Computed values

Task: estimate the HSE06 result for SrNaP in P6_3/mmc.
Answer: magnetic moment per atom 0.0 Bohr magnetons per atom

Task: estimate the r2SCAN result for iron oxyfluoride (FeOF) in I4_1md.
Answer: magnetic moment per atom 0.0 Bohr magnetons per atom

Q: What does PBE give for Be7Co2Si2 in R3m?
A: The magnetic moment per atom is 0.0 Bohr magnetons per atom.

Q: What does r2SCAN give for OsCrBa2O6 in P-6m2?
A: The magnetic moment per atom is 0.0 Bohr magnetons per atom.

Task: estimate the r2SCAN+rVV10 result for ScO2H2Br in Cc.
Answer: magnetic moment per atom 0.0 Bohr magnetons per atom

Task: estimate the PBE result for AgTlTe in Pnma.
Answer: magnetic moment per atom 0.0 Bohr magnetons per atom

Task: estimate the PBE result for SnLi2N2 in P-3m1.
Answer: magnetic moment per atom 0.0 Bohr magnetons per atom

Task: estimate the r2SCAN result for TcSb in P6_3/mmc.
Answer: magnetic moment per atom 0.0 Bohr magnetons per atom

Task: estimate the r2SCAN+U result for MoVMgO4 in C222_1.
Answer: magnetic moment per atom 0.0 Bohr magnetons per atom

Q: What does r2SCAN give for Er4Ba3O9 in P3 (remark: 4f moments left out)?
A: The magnetic moment per atom is 0.0 Bohr magnetons per atom.

Q: What does r2SCAN give for PdAg2Br3Cl3 in P31m?
A: The magnetic moment per atom is 0.0 Bohr magnetons per atom.

Q: What does rev-vdW-DF2 give for H3Cl3O2 in Cm?
A: The magnetic moment per atom is 0.0 Bohr magnetons per atom.

Q: What does r2SCAN give for Co2LuPH in Cmcm?
A: The magnetic moment per atom is 0.0 Bohr magnetons per atom.

Q: What does PBE give for U3Si in Pm-3m?
A: The magnetic moment per atom is 0.0 Bohr magnetons per atom.

Q: What does r2SCAN give for Al2CoSc in Cmcm?
A: The magnetic moment per atom is 0.0 Bohr magnetons per atom.

Task: estimate the r2SCAN result for Sn2Zn2AsP3 in P3m1.
Answer: magnetic moment per atom 0.0 Bohr magnetons per atom

Q: What does r2SCAN+U give for lanthanum chromite (LaCrO3) in Im-3?
A: The magnetic moment per atom is 0.0 Bohr magnetons per atom.

Q: What does r2SCAN+U give for CrOF in Pmn21?
A: The magnetic moment per atom is 0.0 Bohr magnetons per atom.

Task: estimate the r2SCAN+rVV10 result for OsAgBr6 in R-3.
Answer: magnetic moment per atom 0.0 Bohr magnetons per atom

Task: estimate the r2SCAN result for Tl2AcLi in Fm-3m.
Answer: magnetic moment per atom 0.0 Bohr magnetons per atom

Task: estimate the PBE result for Be3Al2C3 in P63mc.
Answer: magnetic moment per atom 0.0 Bohr magnetons per atom

Q: What does r2SCAN+rVV10 give for MnPSe3 in R-3?
A: The magnetic moment per atom is 0.0 Bohr magnetons per atom.

Task: estimate the r2SCAN+U result for NiLiOF in P4/nmm.
Answer: magnetic moment per atom 0.0 Bohr magnetons per atom

Q: What does r2SCAN give for SnSb3 in R-3m?
A: The magnetic moment per atom is 0.0 Bohr magnetons per atom.

Task: estimate the HSEsol result for ScCsCl3 in P6_3/mmc.
Answer: magnetic moment per atom 0.0 Bohr magnetons per atom

Task: estimate the r2SCAN+U result for MoVFeO7 in P-1.
Answer: magnetic moment per atom 0.0 Bohr magnetons per atom

Task: estimate the PBE result for BiNaK2 in P6_3/mmc.
Answer: magnetic moment per atom 0.0 Bohr magnetons per atom

Q: What does r2SCAN give for Ta9H7 in Imm2?
A: The magnetic moment per atom is 0.0 Bohr magnetons per atom.

Q: What does PBE give for CeAu2Si2 in I4/mmm?
A: The magnetic moment per atom is 0.0 Bohr magnetons per atom.

Q: What does r2SCAN+U give for sodium barium orthovanadate (NaBaVO4) in P1?
A: The magnetic moment per atom is 0.0 Bohr magnetons per atom.

Task: estimate the r2SCAN result for GaNiSc in P6_3/mmc.
Answer: magnetic moment per atom 0.0 Bohr magnetons per atom

Q: What does r2SCAN give for SrSb2 in P21/m?
A: The magnetic moment per atom is 0.0 Bohr magnetons per atom.